Calculated properties

According to DD-PBE0 on HSE06 geometries, an O substitutional on N complexed with a Si substitutional on Al in AlN (charge +1, spin 1/2, about Cs symmetry, nucleus: N with 1 Si at 1.78 Å and 3 Al at 1.92 to 1.95 Å, 1.78 Å from the atom with the most spin, mean of 2 alike) (remark: this charge is never the stable one) has an isotropic part of the nitrogen-14 hyperfine tensor of 22.7 MHz, a dipolar hyperfine coupling T of ¹⁴N (A∥ = A_iso + 2T) of 2.86 MHz, a ¹⁴N nuclear quadrupole coupling constant of 1.03 MHz and an atomic spin population (Voronoi partitioning) of 0.060 electrons.
At the DD-PBE0 on HSE06 geometries level, a Be substitutional on Ga in GaN (charge 0, spin 1/2, about C3v symmetry, nucleus: N with 1 Be at 1.71 Å and 3 Ga at 1.95 to 1.97 Å, 3.31 Å from the atom with the most spin, mean of 3 alike) shows an isotropic part of the nitrogen-14 hyperfine tensor of 1.24 MHz, a dipolar hyperfine coupling T of ¹⁴N (A∥ = A_iso + 2T) of 1.17 MHz, a ¹⁴N nuclear quadrupole coupling constant of -0.88 MHz and an atomic spin population (Voronoi partitioning) of 0.019 electrons.